{"formula": "aluminum niobium oxide (AlNbO4)", "sg": "Pnc2, no. 30", "xc": "DFT (PBEsol)", "remark": "doubtful", "mean electron effective mass [electron masses]": 3.02}
{"formula": "Zr-Ir-Ni compound ZrIr2Ni", "sg": "P4/mmm, no. 123", "xc": "DFT (PBEsol)", "elastic Debye temperature [K]": 400.9}